DFT results

| Compound | System | Method | Remark | Result |
|---|---|---|---|---|
| amorphous gallium zinc oxide with an atomic Ga:Zn ratio of 2:1 | O atom (bonded to 2 Ga and 1 Zn; 2.79 Å from the defect) at interstitial H (charge -1; as H on metal; nearest metals Ga at 1.5 Å, Zn at 2.2 Å, Ga at 2.7 Å, Ga at 3.2 Å and Zn at 3.7 Å) | r2SCAN | such values missed their lab check; a learned potential made the glass; usually not the lowest form at this charge | ¹⁷O NMR quadrupolar coupling parameter C_Q 5.11 MHz; η_Q 0.53 |
| amorphous indium gallium oxide with an atomic In:Ga ratio of 1:2 | O atom (bonded to 2 In and 1 Ga; 3.75 Å from the defect) at an O vacancy (charge +2; the missing O was bonded to 1 In and 2 Ga; nearest metals Ga at 2.4 Å, In at 2.5 Å, Ga at 2.5 Å, In at 3.1 Å and Ga at 3.6 Å) | HSE06 on r2SCAN geometries | such values missed their lab check; a learned potential made the glass; includes a lasting rearrangement of the glass | ¹⁷O NMR quadrupolar coupling parameter C_Q 5.65 MHz |
| amorphous In-Ga-Zn-O (In:Ga:Zn = 3:2:1) | O atom (bonded to 2 In and 1 Ga at 1.91 to 2.11 Å), defect-free quenched configuration #3 | r2SCAN | such values missed their lab check; a learned potential made the glass | ¹⁷O NMR quadrupolar coupling parameter C_Q 3.44 MHz; η_Q 0.28 |
| amorphous In-Ga-Zn-O (In:Ga:Zn = 1:4:1) | O atom (bonded to 2 In and 1 Ga; 3.52 Å from the defect) at an O vacancy holding one H (charge -1; as H on metal; the missing O was bonded to 2 Ga and 1 Zn; nearest metals Ga at 1.5 Å, Ga at 1.5 Å, Zn at 2.1 Å, Zn at 3.5 Å and Zn at 3.6 Å) | r2SCAN | such values missed their lab check; a learned potential made the glass; metals trap two of the electrons, and in HSE06 such forms are almost never as stable as charge +1 | ¹⁷O NMR quadrupolar coupling parameter C_Q 5.54 MHz; η_Q 0.47 |
| amorphous gallium zinc oxide with an atomic Ga:Zn ratio of 1:5 | O atom (bonded to 1 Ga and 3 Zn; 2.93 Å from the defect) at an O vacancy holding two H (charge +2; as one H on metal and a hydroxyl; the missing O was bonded to 4 Zn; nearest metals Zn at 1.9 Å, Zn at 1.9 Å, Zn at 2.3 Å, Zn at 2.9 Å and Zn at 3.1 Å) | r2SCAN | such values missed their lab check; a learned potential made the glass | ¹⁷O NMR quadrupolar coupling parameter C_Q 2.71 MHz; η_Q 0.83 |
| amorphous indium gallium oxide with an atomic In:Ga ratio of 1:5 | O atom (bonded to 3 Ga; 3.19 Å from the defect) at an O vacancy with two H 4.0 and 5.8 Å away (charge +2; as one H on metal and a hydroxyl; the missing O was bonded to 3 Ga; the metals nearest to the vacant site are Ga at 2.1 Å, Ga at 2.2 Å, Ga at 2.6 Å, Ga at 2.8 Å and Ga at 3.0 Å) | LAK on r2SCAN geometries | such values missed their lab check; a learned potential made the glass; includes a lasting rearrangement of the glass | ¹⁷O NMR quadrupolar coupling parameter C_Q 6.04 MHz |
| amorphous indium gallium oxide with an atomic In:Ga ratio of 2:1 | O atom (bonded to 3 In and 1 Ga; 2.68 Å from the defect) at interstitial H (charge -1; as H on metal; nearest metals In at 1.8 Å, In at 1.8 Å, Ga at 3.0 Å, Ga at 3.1 Å and In at 3.3 Å) | r2SCAN | such values missed their lab check; a learned potential made the glass; usually not the lowest form at this charge | ¹⁷O NMR quadrupolar coupling parameter C_Q -2.40 MHz; η_Q 0.45 |
| amorphous In-Ga-Zn-O (In:Ga:Zn = 2:1:2) | O atom (neighbours Zn at 2.00 Å (which has 4 O), Zn at 2.08 Å (6 O), In at 2.11 Å (5 O), In at 2.16 Å (5 O); 2.46 Å from the defect) at an O vacancy (charge +2; the missing O was bonded to 2 In and 1 Zn; nearest metals In at 2.3 Å, Zn at 2.6 Å, Zn at 2.8 Å, In at 2.9 Å and Zn at 3.2 Å) | HSE06 on r2SCAN geometries | such values missed their lab check; a learned potential made the glass | ¹⁷O NMR quadrupolar coupling parameter C_Q 2.36 MHz; η_Q 0.81 |